Formula	System	Method	Remark	Total energy relative to the wurtzite-structure film [meV per formula unit]
layered hexagonal GaN doped with 8.33 cat% Lu, held flat	clamped to the wurtzite phase's (0001) plane at 0% biaxial strain, one quasi-random Ga44Lu4N48 cell	r2SCAN	not checked against measurements	507.5
layered hexagonal Al0.75Sc0.25N doped with 16.7 cat% Y, held flat	clamped to the wurtzite phase's (0001) plane at 0% biaxial strain, one quasi-random Al28Sc12Y8N48 cell	PBEsol	not checked against measurements	191.9
layered hexagonal AlN doped with 25 cat% Sc, held flat	clamped to the wurtzite phase's (0001) plane at +1% biaxial strain, one quasi-random Al36Sc12N48 cell	PBEsol	not checked against measurements	175.9
layered hexagonal AlN doped with 8.33 cat% In, held flat	clamped to the wurtzite phase's (0001) plane at -3% biaxial strain, one quasi-random Al44In4N48 cell	HSE06 on r2SCAN+rVV10 geometries	not checked against measurements	722.1
layered hexagonal AlN doped with 16.7 cat% Y, held flat	clamped to the wurtzite phase's (0001) plane at +2% biaxial strain, one quasi-random Al40Y8N48 cell	HSE06 on r2SCAN+rVV10 geometries	not checked against measurements	270.9
Mg/Ta co-substituted AlN in the layered hexagonal phase, kept flat, with cation-site fractions of 16.7% and 8.33%, respectively	clamped to the wurtzite phase's (0001) plane at +1% biaxial strain, one quasi-random Al36Mg8Ta4N48 cell	HSE06 on r2SCAN+rVV10 geometries	not checked against measurements	248.4
layered hexagonal GaN doped with 16.7 cat% Sc, held flat	clamped to the wurtzite phase's (0001) plane at -1% biaxial strain, one quasi-random Ga40Sc8N48 cell	r2SCAN	not checked against measurements	498.9
layered hexagonal GaN doped with 16.7 cat% La, held flat	clamped to the wurtzite phase's (0001) plane at 0% biaxial strain, one quasi-random Ga40La8N48 cell	r2SCAN	not checked against measurements	434.2
layered hexagonal Al0.67Sc0.33N doped with 8.33 cat% B, held flat	clamped to the wurtzite phase's (0001) plane at +3% biaxial strain, one quasi-random Al28Sc16B4N48 cell	r2SCAN+rVV10	not checked against measurements	117.3
layered hexagonal Al0.75Sc0.25N doped with 8.33 cat% B, held flat	clamped to the wurtzite phase's (0001) plane at 0% biaxial strain, one quasi-random Al32Sc12B4N48 cell	PBEsol	not checked against measurements	173.5
layered hexagonal Al0.67Sc0.33N doped with 16.7 cat% Ga, held flat	clamped to the wurtzite phase's (0001) plane at 0% biaxial strain, one quasi-random Al24Sc16Ga8N48 cell	r2SCAN+rVV10	not checked against measurements	266.5
layered hexagonal GaN doped with 50 cat% Sc, held flat	clamped to the wurtzite phase's (0001) plane at -2% biaxial strain, one quasi-random Ga24Sc24N48 cell	r2SCAN	not checked against measurements	308.3
layered hexagonal (held flat) AlN with Sc on 33.3% of the cation sites	clamped to the wurtzite phase's (0001) plane at +3% biaxial strain, one quasi-random Al32Sc16N48 cell	r2SCAN	not checked against measurements	76.3
layered hexagonal AlN doped with 33.3 cat% Lu, held flat	clamped to the wurtzite phase's (0001) plane at 0% biaxial strain, one quasi-random Al32Lu16N48 cell	PBEsol	not checked against measurements	280.0
layered hexagonal AlN doped with 8.33 cat% La, held flat	clamped to the wurtzite phase's (0001) plane at +3% biaxial strain, one quasi-random Al44La4N48 cell	HSE06 on r2SCAN+rVV10 geometries	not checked against measurements	260.3
layered hexagonal Al0.67Sc0.33N doped with 8.33 cat% Y, held flat	clamped to the wurtzite phase's (0001) plane at +1% biaxial strain, one quasi-random Al28Sc16Y4N48 cell	r2SCAN+rVV10	not checked against measurements	166.4
layered hexagonal AlN doped with 8.33 cat% Sc, held flat	clamped to the wurtzite phase's (0001) plane at -1% biaxial strain, one quasi-random Al44Sc4N48 cell	HSE06 on r2SCAN+rVV10 geometries	not checked against measurements	455.9
layered hexagonal (held flat) GaN with Gd on 16.7% of the cation sites	clamped to the wurtzite phase's (0001) plane at -2% biaxial strain, one quasi-random Ga40Gd8N48 cell	PBEsol	not checked against measurements	501.2
layered hexagonal Al0.75Sc0.25N doped with 16.7 cat% Ga, held flat	clamped to the wurtzite phase's (0001) plane at +3% biaxial strain, one quasi-random Al28Sc12Ga8N48 cell	PBEsol	not checked against measurements	121.1
layered hexagonal (held flat) GaN with B on 4.17% of the cation sites	clamped to the wurtzite phase's (0001) plane at +1% biaxial strain, one quasi-random Ga46B2N48 cell	PBEsol	not checked against measurements	476.7
layered hexagonal ZnO doped with 33.3 cat% Mg, held flat	clamped to the wurtzite phase's (0001) plane at -3% biaxial strain, one quasi-random Zn32Mg16O48 cell	r2SCAN+rVV10	not checked against measurements	361.4
layered hexagonal (held flat) GaN with Y on 16.7% of the cation sites	clamped to the wurtzite phase's (0001) plane at 0% biaxial strain, one quasi-random Ga40Y8N48 cell	PBEsol	not checked against measurements	420.2
layered hexagonal AlN doped with 33.3 cat% Gd, held flat	clamped to the wurtzite phase's (0001) plane at 0% biaxial strain, one quasi-random Al32Gd16N48 cell	LDA	not checked against measurements	356.2
layered hexagonal AlN doped with 16.7 cat% Gd, held flat	clamped to the wurtzite phase's (0001) plane at 0% biaxial strain, one quasi-random Al40Gd8N48 cell	LDA	not checked against measurements	399.2
layered hexagonal GaN doped with 33.3 cat% Sc, held flat	clamped to the wurtzite phase's (0001) plane at 0% biaxial strain, one quasi-random Ga32Sc16N48 cell	r2SCAN	not checked against measurements	324.5
layered hexagonal AlN doped with 16.7 cat% La, held flat	clamped to the wurtzite phase's (0001) plane at +3% biaxial strain, one quasi-random Al40La8N48 cell	r2SCAN+rVV10	not checked against measurements	301.4
layered hexagonal Al0.67Sc0.33N doped with 8.33 cat% La, held flat	clamped to the wurtzite phase's (0001) plane at +2% biaxial strain, one quasi-random Al28Sc16La4N48 cell	HSE06 on r2SCAN+rVV10 geometries	not checked against measurements	191.4
layered hexagonal (held flat) GaN with B on 8.33% of the cation sites	clamped to the wurtzite phase's (0001) plane at -2% biaxial strain, one quasi-random Ga44B4N48 cell	PBEsol	not checked against measurements	530.8
layered hexagonal (held flat) AlN with Sc on 41.7% of the cation sites	clamped to the wurtzite phase's (0001) plane at +2% biaxial strain, one quasi-random Al28Sc20N48 cell	r2SCAN+rVV10	not checked against measurements	66.9
layered hexagonal (held flat) Al0.75Sc0.25N with Y on 8.33% of the cation sites	clamped to the wurtzite phase's (0001) plane at -2% biaxial strain, one quasi-random Al32Sc12Y4N48 cell	r2SCAN	not checked against measurements	425.2
layered hexagonal AlN doped with 8.33 cat% Gd, held flat	clamped to the wurtzite phase's (0001) plane at 0% biaxial strain, one quasi-random Al44Gd4N48 cell	HSE06 on r2SCAN+rVV10 geometries	not checked against measurements	420.5
layered hexagonal GaN doped with 8.33 cat% Gd, held flat	clamped to the wurtzite phase's (0001) plane at +1% biaxial strain, one quasi-random Ga44Gd4N48 cell	HSE06 on r2SCAN+rVV10 geometries	not checked against measurements	470.0